First-principles data

[DFT-r2SCAN] rhombohedral SrMg3(CO3)4 (R32, no. 155): electron density of states mass = 2.6 m_e, effective density of conduction states at 300 K = 1.1e+20 per cm³, distance to the next conduction band = 0.14 eV, hole mass = 26 m_e, hole density of states mass = 15 m_e, effective density of valence states at 300 K = 1.5e+21 per cm³
[DFT-r2SCAN] Sc8CSe3S4 (R-3m): bulk modulus = 101 GPa
[DFT-r2SCAN] CrW3O12 (P1): hole mass (at 12° from [110]) = 1.9 m_e, hole mass (at 10° from [1−10]) = 3.2 m_e, hole mass (normal to the ab plane) = 10 m_e
[DFT-r2SCAN] orthorhombic Sc2Pd5Au (Pbam, no. 55): calculated band gap = 0.0 eV
[DFT-r2SCAN] Hf2Co3Si4 (Cmce): reflectance (450 nm) = 44 %, reflectance (550 nm) = 44 %, reflectance (633 nm) = 47 %, reflectance (650 nm) = 48 %
[DFT-r2SCAN] triclinic La5MgIr3O16 (P-1, no. 2): calculated band gap = 0.2 eV
[DFT-r2SCAN] triclinic Tl(SO4)(OH) (P1, no. 1): nearest neighbours (H–O) = 0.98 Å, nearest neighbours (S–O) = 1.47 Å, nearest neighbours (Tl–O) = 2.13 Å
[DFT-r2SCAN] orthorhombic ZrFeB4 (Cmmm, no. 65): log moment slope with log volume = 6.76, hydrostatic bulk modulus = 216 GPa